DFT results

Crystal; Case; Theory; Remark; Second in-plane principal strain ε2 of the electrode lattice-matched to the film (tension positive) [%]; Higher principal epitaxial strain of the electrode on the film (tensile positive) [%]
t-phase (P42/nmc) HfO₂(100) capacitor with shorted top and bottom Ru(0001) electrodes; 8 cation planes thick, clamped to the polar phase's lattice, pseudocubic indices, fourfold axis in the plane along the polar phase's long axis, hcp Ru strained to fit the film, abrupt single-domain model; r2SCAN+rVV10; not checked against measurements; -6.4; 2.2
T-phase (P4mm) PbZr₀.₅Ti₀.₅O₃ (001) layer between two grounded Al (001) contacts; 16 cation planes thick, ending in (Zr,Ti)O2 below and PbO above, ordered alloy, fcc Al strained to fit the film, abrupt single-domain model; r2SCAN+rVV10; not checked against measurements; 0.1; 0.1
wurtzite Zn₀.₆₇Mg₀.₃₃O(0001) sandwiched between short-circuited Zr-terminated ZrB₂(0001) electrodes; 8-cation-plane film, minority cations ordered in zigzag chains, AlB₂-prototype ZrB₂ strained to the film's in-plane lattice, single domain; r2SCAN+rVV10; not checked against measurements; 2.3; 2.3